1. uncovered, distorted (100) face of TaN in its cubic phase, surface Ta atom (bonded to 5 N, and to Ge of the adsorbate; 0.6 Å below the adsorbate-free surface's top heavy atom) beside reacted GeCl4 (split into Cl2Ge (on Ta) and 2 × Cl (on Ta)), surface coverage 0.65 nm⁻²: RPBE ΔSCF on r2SCAN+rVV10 geometries (remark: its lab check passed, but had no case like this; the thin slab distorts; the surface is metastable, as it has a lower form; the slab is probably too thin, so it may be 0.4 eV off; other products may be lower) Ta 4f7/2 core-level shift with respect to the substrate line -0.58 eV